DFT results

CuAlTe2 (I-42d), (110) surface, 8.6 Å film / PET-OMAD-S (machine-learned potential) / γ_surf 0.4 J/m^2
VTiSi2(010) slab (#65), thickness t = 4.2 Å / DFT (PBEsol) / γ_surf 1.4 J/m^2
tantalum tetratelluride (TaTe4) (#124), (100) face, thickness t = 19.8 Å / PET-OMat-S (machine-learned potential) / γ_surf 0.0 J/m^2
Ga2MnTi(110) slab (#47), thickness t = 6.6 Å / DFT (PBEsol) / γ_surf 1.5 J/m^2
In2Sc2YN5(100) slab (#12), thickness t = 9.5 Å / rVV10 (remark: doubtful: it includes the strain energy of another functional's geometry) / γ_surf 2.3 J/m^2
TaNbW2Mo2 (Amm2), (010) surface, 9.0 Å film / DFT-LDA (remark: doubtful: it includes the strain energy of another functional's geometry) / γ_surf 3.1 J/m^2
TiGeSb(100) slab (#129), thickness t = 7.4 Å / SevenNet-0 (machine-learned potential) / γ_surf 1.0 J/m^2
ZrTi4N5 (C2/m), (100) surface, 17.5 Å film / DFT (PBEsol) / γ_surf 2.9 J/m^2